We ran DD-PBE0 on H_O (one H on an O site) in amorphous In-Ga-Zn oxide with In:Ga:Zn = 1:2:1 (remark: a learned potential made the glass; not checked against measurements) and found that its site-to-site variation (standard deviation) of the reaction energy per H, vacancy (q = 0) filled from H2 gas to give the filled vacancy (q = +1), Fermi level at CBM is 0.34 eV and its site-to-site variation (standard deviation) of the reaction energy per H, vacancy (q = +2) filled from H2 gas to give the filled vacancy (q = +1), Fermi level at CBM is 0.53 eV.
We ran harmonic transition-state theory on RPBE//rev-vdW-DF2 on the reaction Ni(iPr-amd)2* → Ni(CH3CH(CH3)NC(CH3)NC(CH3)CH3)(iPr-amd)* + H* on Al/Ni-terminated NiAl(110) (iPr-amd: N,N'-diisopropylacetamidinate) and found that its log10 of the site-normalized backward rate constant in s⁻¹ at unit coverages, 300 °C is 4.7 and its log10 of the reactive uptake coefficient per gas-surface collision at T = 300 °C is -26.1.
When the reaction Al(CH3)2Cl2* + RuCl3* → Ru(CH3)Cl3* + Al(CH3)Cl2* on the Al-terminated RuAl(100) surface is calculated with optB88-vdW//rev-vdW-DF2 (remark: the same calculation in rev-vdW-DF2 missed its lab check; a bond is so stretched that an adsorbate may be little more than its pieces; the barrier may be far too high, as the path may not begin at the reactant's lowest pose; only an estimate, as no saddle converged), the ΔE‡ from the separately adsorbed reactants is 0.98 eV.
We ran HSE06 on r2SCAN+rVV10 geometries on a superlattice of alternating rutile TiO2 and GeO2 layers in the (001) orientation (3 and 1 cation planes in turn, stress-free, space group Amm2) (remark: not checked against measurements) and found that its calculated band gap is 3.24 eV.
When an isolated [100] wire in vacuum, 0.84 nm in diameter, of RhSi (rhodium silicide) (space group #198) (wire stoichiometry Rh10Si10, 20 atoms in the 1D unit cell) is calculated with PBEsol + non-self-consistent spin-orbit coupling on rescaled r2SCAN geometries, the DOS at EF is 0.451 states/(eV atom).
We ran LDA on polar orthorhombic ZrO2 with both Sn substitution (3.12% of cation sites) and uncompensated O-site vacancies (1.56% of O sites) (0 GPa, Zr31SnO63 quasirandom supercell, single configuration) (remark: not checked against measurements) and found that its unit-cell parameter a is 5.223 angstrom, its b is 5.008 angstrom and its unit-cell dimension along the c axis is 5.041 angstrom.
We ran LAK with a full core hole on r2SCAN geometries on an O atom (neighbours In at 2.05 Å (which has 6 O), In at 2.11 Å (5 O), In at 2.20 Å (6 O)) in a-InGaZnO (In:Ga:Zn = 3:1:2) (non-defective cell, melt-quench realization 3, spectrum broadened by 1 eV, photon energies calibrated using the experimental ZnO peak) (remark: such values missed their lab check; a learned potential made the glass) and found that its O K-edge XANES onset energy at σ = 0.25 Mb is 531.43 eV, its O K-edge XAS centroid (528–548 eV) is 538.25 eV, its energy position of peak 1 of 3 in the O K-edge X-ray absorption near-edge structure is 533.5 eV, its hν at the 2nd of 3 O K-edge absorption maxima is 535.7 eV and its O K-edge photoabsorption peak location (no. 3 of 3) is 537.6 eV.
We ran PBEsol on rescaled r2SCAN geometries on a free-standing 0.75 nm thick (110) film of CoSi2 (space group Fm-3m) (4 atomic layers) and found that its DOS at EF is 0.571 states/(eV atom).
We ran PBEsol on rescaled r2SCAN geometries on an isolated [100] wire in vacuum, 1.31 nm in diameter, of Ag (silver) (space group #225) (32-atom repeat unit) and found that its DOS at EF is 0.340 states/(eV atom).
We ran HSE06-D3(BJ)//r2SCAN+rVV10 with a ωB97M-V cluster correction on the etch step (*N)2(*NH)Si(CH3) + HF(g) → (*N)2SiF(CH3)···*NH2 (HF adding across the Si-N back bond (to *NH)) on β-Si3N4(0001) with 6.0 NH2 and 6.0 NH per nm² (1.50 nm² cell) (remark: r2SCAN+rVV10 missed its lab check on barriers; a higher saddle may lie on the way) and found that its activation energy Ea with respect to the adsorbed reactant state is 1.49 eV, its ΔE‡ measured from the separated reactants is 0.76 eV and its Ea,rev is 0.19 eV.
When a Ga atom (bonded to 5 O; 3.92 Å from the defect) at interstitial H (charge -1; as H on metal; nearest metals Ga at 1.5 Å, Ga at 2.7 Å, Ga at 2.9 Å, Ga at 3.1 Å and Ga at 3.4 Å) in amorphous Ga2O3 is calculated with LAK on r2SCAN geometries (remark: such values missed their lab check; a learned potential made the glass; usually not the lowest form at this charge), the ⁷¹Ga quadrupole coupling C_Q (eQV_zz/h) is -10.2 MHz.
When Rh–F bond scission in RhF* to give Rh* and F* on I-modified Rh(111) (4.0 I adatoms per nm²) (1.01 nm² surface supercell) is calculated with optB88-vdW//rev-vdW-DF2 (remark: the same calculation in rev-vdW-DF2 missed its lab check on clean surfaces' barriers; the saddle has no imaginary mode on a rigid slab), the energy barrier for the surface reaction from the adsorbed initial state is 0.39 eV, the reverse reaction barrier with respect to separately adsorbed products is 0.24 eV and the transition-state destabilisation relative to the clean surface, both energies referenced to the gas (positive = less stable) is -0.25 eV.
When the reaction MoF6 → MoF5* + F* at a full inhibitor layer of acetic acid (bound by AcOH → C2H3O2* + ½ H2; 7.4 per nm²) on bare W(110) surface (1.48 nm² surface unit cell) is calculated with optB88-vdW//r2SCAN+rVV10 (remark: not checked against measurements; a higher saddle may lie on the way; the inhibitors move aside, over an unknown barrier), the transition-state energy referenced to the reactants at infinite separation is 2.23 eV and the ΔETS, inhibited minus uninhibited surface, each at its best site is 4.93 eV.
We ran HSE06 ΔSCF on r2SCAN+rVV10 geometries on a C atom (in C9H17N2O3Zr; bonded to 3 H and N; one of 3 alike) of the adsorbed product of the step O-Zr(C5H5)(NMe2)2* + O3 → O-Zr(C5H5)(NMe2)(NMeCH2-OOOH)* (earlier: ZrCp(NMe2)3 binds at O-H and loses NMe2 as HNMe2) on (101) surface of α-cristobalite SiO2 with a single-silanol density of 4.9 nm⁻² (surface concentration Γ = 0.61 nm⁻²) (remark: its lab check passed, but had no case like this; the product may have lower forms) and found that its C 1s binding energy (referenced to the vacuum level of the adsorbate-free surface, calibrated to one measured line) is 291.15 eV.
We ran RPBE on Mo_2 on clean ZrN(100) (lowest-lying isomer found, unreacted with the support) (remark: the same calculation in r2SCAN+rVV10 missed its lab check) and found that its per-atom dissociation energy of the supported cluster into isolated adatoms is 0.86 eV, its adatom detachment energy (one atom, final state an isolated adatom) is 1.71 eV, its formation energy per metal atom (reference: bulk metal) is 2.38 eV and its binding energy per atom relative to free atoms (positive = bound) is 3.27 eV.
We ran B2GP-PLYP-D3(BJ)//ωB97X-D3(BJ) on gaseous HfF2(OH)2 (name: difluorodihydroxohafnium) (remark: not checked against measurements) and found that its IP_vert is 12.20 eV and its adiabatic ionisation energy is 11.51 eV.
When the reaction Ru(acac)2(CO)2* → Ru(CH3C(O)CHC(CH2)O)(acac)(CO)2* + H* on Ru(0001) precovered with 5.0 H per nm² (1.59 nm² cell, acac: acetylacetonate) is calculated with harmonic transition-state theory on RPBE//rev-vdW-DF2 (remark: the search may have missed a lower arrangement of the layer; may be too fast, as any rise to the separated fragments isn't counted; the reactant is unbound in this method, so this means little), the log10(kf/s⁻¹) at 200 °C is 12.5, the log10(kf/s⁻¹) at 300 °C is 12.5 and the log10(kf/s⁻¹) at 400 °C is 12.6.
When the lithium barium silicide Li2BaSi (space group #59) (r2SCAN-optimized geometry with lattice parameters a < c < b) is calculated with r2SCAN + spin-orbit coupling (remark: its Fermi surface is small, so slight doping could change this greatly), the ballistic conductance per unit area across the (111) plane is 0.0376 ×10¹⁵ S/m².
We ran r2SCAN on an O atom (bonded to 1 In, 1 Ga and 1 Zn; 2.42 Å from the defect) at an O vacancy (charge 0; the missing O was bonded to 2 Ga and 1 Zn; nearest metals Ga at 1.3 Å, Zn at 1.9 Å, Ga at 2.5 Å, Ga at 3.1 Å and Zn at 3.4 Å) in amorphous InGaZnO4 (remark: such values missed their lab check; a learned potential made the glass) and found that its ¹⁷O QCC (C_Q) is 4.75 MHz and its EFG asymmetry parameter η is 0.35.
When the reactant complex for gas-phase oxidative addition of Si2H6 to Co(CO)2(NO) to give Co(SiH3)2(CO)2(NO) (spin singlet) is calculated with r2SCAN-D4//ωB97X-D3(BJ) (remark: not checked against measurements; spin-contaminated), the H_rel (298 K, separated reactants as zero) is -94.4 kJ mol⁻¹.
We ran rev-vdW-DF2 on NbI3 (niobium triiodide) (space group #193) (remark: not checked against measurements; has imaginary modes; open d shells are described poorly without a U) and found that its enthalpy of formation (from solid Nb and I₂ gas) is -0.74 eV/atom.
We ran RPBE//r2SCAN+rVV10 on the reaction O(surface) + H2S(g) → S(surface) + H2O(g) on initially bare anatase TiO2(101), after replacing 1.7 O per nm² by S (surface unit cell of 1.16 nm²) (remark: not checked against measurements) and found that its average ΔE of reaction over the coverage range from zero to the present coverage is 0.38 eV and its mean differential reaction energy over the coverage step from 0.9 per nm² to this coverage is 0.39 eV.
We ran ωB97X-D3(BJ) on gaseous CoClBr2⁻ (quartet, anion of: dibromochlorocobalt) and found that its Hirshfeld atomic charge of Co is 0.23 e, its Hirshfeld atomic charge of Cl is -0.41 e, its Hirshfeld charge on each Br atom is -0.41 e, its net Hirshfeld spin population at the Co site is 2.69, its net Hirshfeld spin population at the Cl site is 0.11 and its Hirshfeld spin density on each bromine atom is 0.10.
When a single Mo adatom at a close-packed step on Mo(110) with Sb in every other edge site is calculated with transition-state theory on PBEsol with r2SCAN+rVV10's prefactor (remark: the same calculation in r2SCAN+rVV10 missed its lab check on barriers; the adatom is metastable, as it's lower once it enters or rearranges the surface; the added element's arrangement is assumed), the Γ_edge per path for hops along the step foot at 25 °C is 0.21 s⁻¹, the Γ_edge per path for hops along the step foot at 100 °C is 85 s⁻¹, the Γ_edge per path for hops along the step foot at 250 °C is 78000 s⁻¹ and the Γ_edge per path for hops along the step foot at 400 °C is 3.4e+06 s⁻¹.